{"formula": "amorphous InGaZnO_x (In/Ga/Zn molar ratio 5/1/3)", "case": "O atom (bonded to 3 In; 3.13 Å from the defect) at interstitial H (charge -1; as a hydroxyl; nearest metals In at 2.4 Å, In at 2.6 Å, In at 2.6 Å, Ga at 2.7 Å and In at 3.0 Å)", "xc": "LAK on r2SCAN geometries", "remark": "such values missed their lab check; a learned potential made the glass; the structure isn't a minimum in HSE06; it may ionize in a larger cell; metals trap two of the electrons, and in HSE06 such forms are almost never as stable as charge +1", "¹⁷O NMR quadrupolar coupling parameter C_Q [MHz]": 4.11}
{"formula": "a-In-Zn-O (cation ratio In:Zn = 5:1)", "case": "O atom (bonded to 3 In and 1 Zn; to 2 In and 1 Zn without the defect; 3.54 Å from the defect) at an O vacancy (charge +2; the missing O was bonded to 4 In; nearest metals In at 2.3 Å, In at 2.5 Å, In at 2.6 Å, In at 2.7 Å and Zn at 3.2 Å)", "xc": "LAK on r2SCAN geometries", "remark": "such values missed their lab check; a learned potential made the glass", "¹⁷O NMR quadrupolar coupling parameter C_Q [MHz]": 3.63}
{"formula": "amorphous InGaZnO_x (In/Ga/Zn molar ratio 3/1/2)", "case": "O atom (bonded to 1 In and 2 Ga; 2.91 Å from the defect) at an O vacancy (charge 0; the missing O was bonded to 2 In and 1 Ga; nearest metals Ga at 1.5 Å, In at 1.8 Å, In at 2.5 Å, Ga at 3.4 Å and Zn at 3.5 Å)", "xc": "LAK on r2SCAN geometries", "remark": "such values missed their lab check; a learned potential made the glass", "¹⁷O NMR quadrupolar coupling parameter C_Q [MHz]": 4.48}
{"formula": "a-In-Ga-O (cation ratio In:Ga = 1:2)", "case": "O atom (bonded to 3 Ga; 3.42 Å from the defect) at interstitial H (charge -1; as H on metal; nearest metals Ga at 1.5 Å, Ga at 2.1 Å, In at 2.8 Å, Ga at 2.8 Å and In at 2.9 Å)", "xc": "HSE06 on r2SCAN geometries", "remark": "such values missed their lab check; a learned potential made the glass; usually not the lowest form at this charge", "¹⁷O NMR quadrupolar coupling parameter C_Q [MHz]": 4.38}
{"formula": "amorphous Ga2O3", "case": "O atom (neighbours Ga at 1.78 Å (which has 4 O), Ga at 1.81 Å (4 O); 3.04 Å from the defect) at an O vacancy holding one H (charge -1; as H on metal; the missing O was bonded to 3 Ga; nearest metals Ga at 1.1 Å, Ga at 1.6 Å, Ga at 2.5 Å, Ga at 3.1 Å and Ga at 3.4 Å)", "xc": "r²SCAN", "remark": "such values missed their lab check; a learned potential made the glass; metals trap two of the electrons, and in HSE06 such forms are almost never as stable as charge +1; the sign means little, as η is near 1", "¹⁷O NMR quadrupolar coupling parameter C_Q [MHz]": 5.29, "EFG asymmetry parameter η": 0.94}
{"formula": "a-Ga-Zn-O (cation ratio Ga:Zn = 5:1)", "case": "O atom (bonded to 3 Ga at 1.86 to 1.87 Å), defect-free, melt-quenched sample 1", "xc": "r2SCAN with semicore states", "remark": "such values missed their lab check; a learned potential made the glass", "¹⁷O NMR quadrupolar coupling parameter C_Q [MHz]": 5.84}
{"formula": "reduced-density amorphous InGaZnO4 (ρ = 4.75 g cm⁻³)", "case": "O atom (bonded to 1 In, 1 Ga and 1 Zn; 2.61 Å from the defect) at an O vacancy holding one H (charge -1; as H on metal; the missing O was bonded to 2 In and 1 Ga; nearest metals Ga at 1.9 Å, In at 2.0 Å, In at 2.2 Å, Zn at 3.3 Å and Zn at 3.4 Å)", "xc": "r²SCAN", "remark": "such values missed their lab check; a learned potential made the glass; the structure isn't a minimum in HSE06; metals trap two of the electrons, and in HSE06 such forms are almost never as stable as charge +1", "¹⁷O NMR quadrupolar coupling parameter C_Q [MHz]": 5.06, "EFG asymmetry parameter η": 0.53}
{"formula": "amorphous InGaZnO_x (In/Ga/Zn molar ratio 3/1/1)", "case": "O atom (bonded to 4 In; 3.16 Å from the defect) at an O vacancy (charge 0; the missing O was bonded to 3 In and 1 Ga; nearest metals Ga at 1.6 Å, In at 1.8 Å, In at 2.4 Å, In at 2.7 Å and In at 3.4 Å)", "xc": "LAK on r2SCAN geometries", "remark": "such values missed their lab check; a learned potential made the glass", "¹⁷O NMR quadrupolar coupling parameter C_Q [MHz]": 1.51}